First-principles data

YAl3 (P63/mmc), yttrium self-interstitial (Y_{i}) by PBEsol + transition-state theory with r²SCAN vibrations (remark: the same calculation in r2SCAN missed its lab check on diffusion in compounds; a lower path may exist) → lg D of the defect itself, ⊥ c, 300 °C, D in cm² s⁻¹ -15.4
amorphous In-Ga-Zn oxide (In:Ga:Zn = 4:2:3), O atom (bonded to 2 In and 1 Zn at 1.87 to 2.08 Å), defect-free, quenched sample 2 by LAK on r²SCAN geometries (remark: such values missed their lab check; a learned potential made the glass) → electric quadrupole coupling constant C_Q of the O-17 nucleus 4.29 MHz
Zn on Hf's site near the interface of amorphous HfO2 on amorphous In3GaZn2O8, 5.8 Å into the amorphous HfO2 from interface 2, at a site bonded to 6 O by HISS (remark: one site in one model; the same calculation in HSE06 missed its lab check) → U_eff (q = -1) -0.16 eV
gas-phase dissociative ionization e⁻ + SbPhCl2 → SbPhCl + Cl⁺ + 2 e⁻ by PBE0-D3(BJ)//ωB97X-D3(BJ) (remark: not checked against measurements) → 0 K thermochemical threshold energy 16.33 eV
gaseous AsClBr2⁺, doublet, cation of: dibromochloroarsine by ωB97X-D3(BJ) → harmonic vibrational wavenumber (mode 1 of 6, in increasing order) 100 cm^-1, harmonic vibrational wavenumber (mode 2 of 6, in increasing order) 129 cm^-1, harmonic vibrational wavenumber (mode 3 of 6, in increasing order) 151 cm^-1, harmonic vibrational wavenumber (mode 4 of 6, in increasing order) 312 cm^-1, harmonic vibrational wavenumber (mode 5 of 6, in increasing order) 371 cm^-1, harmonic vibrational wavenumber (mode 6 of 6, in increasing order) 485 cm^-1
the reaction Sc(CH3CH(CH2)CH3)Cp2* + H* → ScCp2* + CH3CH(CH3)CH3* on Al/Sc-terminated Al3Sc(111) by harmonic transition-state theory on rev-vdW-DF2 (remark: this method missed its lab check on barriers) → log₁₀(k_−1/s⁻¹), reverse step, per site with θ = 1 for each reacting adsorbate, T = 300 °C -3.0
V_O–2H complex near the interface of a-Al2O3 on a-InGa3Zn2O8, 0.4 angstroms inside the Al2O3 (amorphous) from interface 2 by hybrid DFT (HSE06) (remark: one site in one model; not checked against measurements) → energy required to remove 2 H as free atoms, with the charge staying at +1 3.41 eV
HfZrO4 (Pc), Si on Hf's site, polar orthorhombic phase, Hf and Zr in alternate (001) planes, charge 0, C1 symmetry, local vibrational mode: the 3rd highest of 3, mostly of atoms other than the defect's Si by RPBE at r²SCAN's lattice (remark: its lab check passed, but had no case like this; the structure may be metastable in r2SCAN) → harmonic wavenumber ν̃ 831 cm^-1
Cl⁻ formation from gas-phase GeCl3(NSi2H6)⁻ by neutral loss of GeCl2(NSi2H6) by ωB97M-V//ωB97X-D3(BJ) (remark: not checked against measurements) → D(0 K) 2.02 eV
CH3CH2CH2CH3(ads) on hex. MoSi2(10-11) (Si-term.) by detailed balance with unit sticking on r²SCAN+rVV10//rev-vdW-DF2 (remark: the same calculation in rev-vdW-DF2 missed its lab check on binding energies) → log10 of the thermal desorption rate constant k_des in s⁻¹ at 200 °C 11.5, log10 of the thermal desorption rate constant k_des in s⁻¹ at 300 °C 12.1, log10 of the thermal desorption rate constant k_des in s⁻¹ at 400 °C 12.4
methylated amorphous SiO2 with 2.8 Si-CH3/nm² and 1.4 OH/nm² (model of SiOCH), reaction O-H* + BCl3 → O-BCl2* + HCl, A = 1.45 nm², P = 10 Pa by transition-state theory on r²SCAN+rVV10 (remark: this method missed its lab check on sticking probabilities; one patch of a glass that a learned potential made; the slab may have a lower form) → common logarithm of the net per-site reaction rate in s⁻¹ at 150 °C, competition from other reactions ignored -1.0, common logarithm of the net per-site reaction rate in s⁻¹ at 250 °C, competition from other reactions ignored -0.8, common logarithm of the net per-site reaction rate in s⁻¹ at 350 °C, competition from other reactions ignored -0.6, common logarithm of the net per-site reaction rate in s⁻¹ at 450 °C, competition from other reactions ignored -0.5
Bi2Rb (Fd-3m), r2SCAN-relaxed structure by LAK + Boltzmann transport with a constant mean free path (remark: the same calculation in r2SCAN missed its lab check; without dispersion, so weakly bound layers or chains may lie too far apart) → ordinary RH at 295 K (low-field limit, negative if electron-like) -0.550 ×10⁻¹⁰ m³/C
aqueous conversion of [WO(C2H2O3)(OH)2(H2O)] (distorted octahedral, singlet, ligand bound by 1 alcohol O and 1 carboxyl O) to [WO2(C2H3O3)(OH)] (trigonal bipyramidal, singlet, ligand bound by 1 alcohol O and 1 carboxyl O, protonated at carboxyl O), balanced by liquid water; ligand, in any protonation state: glycolate by r²SCAN-D4/SMD//B3LYP-D4 with no outer waters (remark: not checked against measurements) → standard-state Gibbs free energy change (25 °C) 24.1 kJ/mol
first transition state in the aqueous cleavage of the Ga-O bond of GaF2(H2O)-OGa(OH)2(H2O) (a cluster model of Ga2O3) by H2O2 (keeping its O-O bond), 3 further explicit waters, etchant at 1 mol/L, a path on which the metal first binds the new group; at this point: Ga-O forms by ωB97M-V/SMD//B3LYP-D4 → Wiberg bond index (WBI) for the Ga-O bond to the departing group 0.50, IAO charge on the central Ga atom 1.41 e, IAO charge on the leaving O -0.83 e, Wiberg bond order of the Ga–O bond being formed 0.08
β-Si3N4 (P63/m), S on N's site, on the N site with 3 Si neighbours at a mean 1.74 Å, net spin 1 μB at charge -2 and 0 μB at charge -3, in a metastable form at charge -3 by r²SCAN + one-dimensional multiphonon theory with HSE06 coupling (remark: it has rearranged away from the named sites; one charge is never the lowest (negative U); other routes probably dominate; the repulsion is overstated; such values missed their lab check badly, and real capture can be far faster) → electron-capture cross section of the -2 charge state at 300 K, direct multiphonon process 1e-24 cm²
trifluoroacetylacetone (enol) adsorbed on bare Rh(111), molecular adsorption, coverage 1.01 nm⁻² by r²SCAN+rVV10 → net Bader charge of the adsorbate -0.61 e, adsorbate-induced work function change -0.25 eV
aqueous cleavage of the B-O bond of [B(OH)3-OH]⁻ by H2O2 (keeping its O-O bond), with 3 extra water molecules treated explicitly, 1 mol L⁻¹ etchant, via a dissociative pathway by ωB97M-V/SMD//B3LYP-D4 (remark: this method missed its lab check) → effective activation Gibbs energy at 25 °C (maximum rise above the lowest preceding minimum, reactants included) 48.4 kJ/mol, log10 of the per-bond transition state theory rate in s⁻¹ at 25 °C in 1 M etchant 4.3, log10 k_Eyring (second order, per bond, k in L mol⁻¹ s⁻¹, dilute limit, 25 °C) 4.3
alpha-Al2O3, aluminum vacancy (V_{Al}), total magnetic moment 2 μB for q = -1 and 1 μB for q = -2, metastable configuration at q = -1 by DD-r²SCAN (remark: from an extrapolated curve; such barriers missed their lab check, and real ones can be far lower) → hole capture barrier Eb (classical, CCD, initial charge state q = -2) 0.25 eV
Mo(NH)I2* + H* → Mo(NH)I* + HI* on the Mo/N-terminated β-Mo2N(001) surface by optB88-vdW//rev-vdW-DF2 (remark: the same calculation in rev-vdW-DF2 missed its lab check; the program warned about an electronic state; only an estimate, as no saddle converged) → activation energy relative to the separately adsorbed reactants 2.21 eV
CH3CH2CH2CH3(ads) → CH3CH2CH2CH2(ads) + H(ads) on the Ir(111) surface by harmonic transition-state theory on optB88-vdW//rev-vdW-DF2 (remark: the same calculation in rev-vdW-DF2 missed its lab check on barriers) → log10 of the forward rate constant in s⁻¹ at 200 °C 5.8, log10 of the forward rate constant in s⁻¹ at 300 °C 6.9, log10 of the forward rate constant in s⁻¹ at 400 °C 7.7, log₁₀(k_−1/s⁻¹), reverse step, per site with θ = 1 for each reacting adsorbate, T = 300 °C 6.4, log10 of the fraction of gas-phase collisions with the surface that lead to reaction at 300 °C -3.6
Ni7Y3B2 (P63/mmc), r2SCAN-relaxed structure by PBEsol + Boltzmann transport with a constant mean free path (remark: not checked against measurements) → transverse ordinary magnetoresistance Δρ/ρ0 (three-axis mean, B × mean free path = 100 T·nm) 3.6 %, transverse ordinary magnetoresistance Δρ/ρ0 (three-axis mean, B × mean free path = 1000 T·nm) 61 %, ordinary (orbital) longitudinal magnetoresistance averaged over three axes at a field–mean-free-path product of 100 T nm 1.8 %, ordinary (orbital) longitudinal magnetoresistance averaged over three axes at a field–mean-free-path product of 1000 T nm 22 %
an N vacancy near the interface of SiO2 on the polar faces of GaN, 3.9 Å into the GaN from interface 1, the Ga face, (0001), of GaN against SiO2, at a site bonded to 4 Ga by hybrid DFT (HSE06) (remark: one site in one model; this method missed its lab check) → A_iso(69Ga) of the atom with the highest spin population, q = 0 1135.4 MHz
a-In-Zn-O (cation ratio In:Zn = 1:5), O atom (neighbours Zn at 1.92 Å (which has 4 O), Zn at 1.94 Å (4 O), Zn at 1.96 Å (4 O), Zn at 2.02 Å (4 O)), defect-free quenched configuration #2 by LAK ΔSCF on r²SCAN geometries (remark: not checked against measurements; a learned potential made the glass) → O 1s core-level shift (CLS) from the mean O binding energy in the pristine film 0.21 eV
Ag(111) + 4.6 Cl/nm² (adsorbed on the bare surface), cell area 0.86 nm² by r²SCAN+rVV10 (remark: this method missed its lab check on level shifts) → vacuum level relative to the Fermi level 5.82 eV, work function change upon surface modification 1.31 eV
4H-SiC, V_Si, polytype 4H, cubic (k) Si site, charge state +2, N_def = 1E20 cm^-3, temperature 300 K, RTA solution, carrier scattering of phonons omitted by r²SCAN + T-matrix and Boltzmann transport (remark: this method missed its lab check on dopants that give free carriers; the defect's scattering is probably a little low; the change in the bonds probably reaches beyond the atoms calculated; rough, as its electronic state depends on the k-points; a lower structure may have been missed; this charge state may not be the stable one; sensitive to a small gap between the defect's levels) → upper cutoff frequency for 50% of the cumulative phonon thermal conductivity 2.4 THz, phonon mean free path (MFP) at which cumulative κ reaches 50% of the total 1900 nm
surface reaction MoF6_ads → MoF5_ads + F_ads on Mo(110) with 10.7 × 10¹⁴ cm⁻² of preadsorbed Si, A = 1.12 nm² by harmonic transition-state theory on r²SCAN+rVV10//rev-vdW-DF2 (remark: the same calculation in rev-vdW-DF2 missed its lab check on clean surfaces' barriers; the surface itself rearranges; only an estimate, as no saddle converged; may be too fast, as any rise to the separated fragments isn't counted; further bonds break past the saddle) → log10 of the forward rate constant in s⁻¹ at 200 °C 11.7, log10 of the forward rate constant in s⁻¹ at 300 °C 11.9, log10 of the forward rate constant in s⁻¹ at 400 °C 12.0, log10 of the fraction of gas-phase collisions with the surface that lead to reaction at 300 °C 0.0
ScAl2 (Fd-3m), V_Al-V_Sc divacancy by DFT-PBEsol (remark: the same calculation in r2SCAN missed its lab check on diffusion in compounds) → effective defect formation energy in the stoichiometric compound at 300 °C 3.42 eV
Mg-Zr co-doped wurtzite GaN with 8.33% Mg and 8.33% Zr on the cation sites, (0001) film, 0% biaxial strain, one Ga40Mg4Zr4N48 SQS by r²SCAN+rVV10 (remark: not checked against measurements) → clamped static relative permittivity perpendicular to the c axis 10.15, ε33^S (static) 12.31
amorphous multicomponent oxide with In, Ga and Zn cations in a mole ratio of 1:1:4, Ga atom (bonded to 4 O; 3.22 Å from the defect) at an O vacancy (charge +2; the missing O was bonded to 2 Ga and 1 Zn; nearest metals Zn at 2.6 Å, Ga at 3.0 Å, Zn at 3.1 Å, Ga at 3.1 Å and In at 3.1 Å) by DFT (r2SCAN) (remark: such values missed their lab check; a learned potential made the glass; includes a lasting rearrangement of the glass; the sign means little, as η is near 1) → ⁷¹Ga C_Q -10.4 MHz, asymmetry parameter η of the electric field gradient tensor 0.98
low-density non-crystalline InGaZnO4 (mass density 5.24 g/cm³), O atom (bonded to 2 Ga and 1 Zn; 2.66 Å from the defect) at interstitial H (charge +1; as a hydroxyl; nearest metals Zn at 2.5 Å, Zn at 2.5 Å, In at 2.8 Å, In at 2.8 Å and Ga at 2.9 Å) by LAK on r²SCAN geometries (remark: such values missed their lab check; a learned potential made the glass; includes a lasting rearrangement of the glass) → electric quadrupole coupling constant C_Q of the O-17 nucleus -6.10 MHz
bare tetragonal SrTiO3(001), SrO-ended, etch step *OH + *OH → *O + H2O(g) (H2O forming from OH and a neighbouring OH; once the site has reacted with 2 HF), 1.21 nm² cell by r²SCAN+rVV10 (remark: not checked against measurements; other bonds change too; the initial surface may have a lower form) → reaction energy with products at infinite separation, best site found 1.83 eV
a shorted capacitor of polar (Pca21) Hf0.5Zr0.5O2 (001) between Ti-ended TiN(111) electrodes, 8 cation planes thick, ordered alloy, rock-salt TiN strained to fit the film, abrupt single-domain model, polarization counted from cubic fluorite, with 1/2 O removed for each outermost cation at its top interface by PBEsol with a finer k-mesh on r²SCAN+rVV10 geometries (remark: not checked against measurements) → net energy change on reversing the polarization from down to up 0.00 J/m2